{"formula": "Cs2AuI (cesium gold iodide)", "sg": "Fm-3m, No. 225", "xc": "HSE06", "lattice constant a [Å]": 9.051, "density [g/cm³]": 5.282, "mean distance to the nearest neighbour [Å]": 3.919}
{"formula": "Mo-Ir-Cu compound Mo2IrCu", "sg": "Fmmm, No. 69", "xc": "r2SCAN", "lattice constant a [Å]": 5.251, "lattice constant b [Å]": 5.259, "lattice constant c [Å]": 8.218, "density [g/cm³]": 13.10, "mean distance to the nearest neighbour [Å]": 2.626, "mean distance from Mo to its 12 nearest neighbours [Å]": 2.723}
{"formula": "scandium(III) sulfide", "sg": "C2/c, No. 15", "lab value": "Sc2S3 (orthorhombic, Fddd): density 2.91 g/cm³ (298 K)", "xc": "r2SCAN", "lattice constant a [Å]": 6.484, "lattice constant b [Å]": 10.96, "lattice constant c [Å]": 6.361, "density [g/cm³]": 2.907, "mean distance to the nearest neighbour [Å]": 2.541, "β of the conventional cell [°]": 109.9}
{"formula": "Rb2SeCl4IBr", "sg": "I4mm, No. 107", "xc": "r2SCAN", "lattice constant a [Å]": 7.490, "lattice constant c [Å]": 10.26, "density [g/cm³]": 3.452, "mean distance to the nearest neighbour [Å]": 2.760, "shortest distance from Se to its first shell of neighbours [Å]": 2.424, "longest distance from Se to its first shell of neighbours [Å]": 2.761}